Calculated properties

Q: What does rev-vdW-DF2 give for HCOOH* dissociation into COOH* + H* on the Ir(111) surface at an acac coverage of 1.9 nm⁻² (1.61 nm² cell, acac: acetylacetonate) (remark: this method missed its lab check on clean surfaces' barriers; any barrier to entering the layer is left out)?
A: The energy of the transition state relative to the gas-phase reactant is -0.29 eV.

Task: estimate the one-shot HSE06 on r2SCAN+rVV10 orbitals and geometries result for an isolated slab with 6 metal-atom layers built from bulk P21/c ZrO2 in the (111) orientation (bare, doped with 2 N for O and 1 O vacancy per 49 Å² cell, dopants in the middle layers) (remark: not checked against measurements).
Answer: solution energy (taking up NH3 and giving off H2O) 2.957 eV per N